Simulation summary

tetragonal Bi2Ba5OSe (P4/mmm) / HSE06 / calculated maximum gap around the Fermi energy: 1.066 eV / calculated ε(lowest unoccupied) − ε(highest occupied): 1.066 eV
AlLaGe2, slab model of the (001) surface, roughly 7 angstroms thick, using the ordered phase's crystallographic axes, outermost aluminum atoms replaced by copper / r2SCAN / near-Fermi-level density of states (DOS, window half-width ≈ 0.2 eV): 0.433 states/eV per atom
orthorhombic Mo5Sc (Cmmm), (100) slab, slab thickness = 11.1 Å / PBEsol / near-Fermi-level density of states (DOS, window half-width ≈ 0.2 eV): 0.840 states/eV per atom
cubic AlY3N (Pm-3m), In_{Al}, 1 out of 8 / optB88-vdW (remark: doubtful: it includes the strain energy of another functional's geometry) / substitution energy: -0.32 eV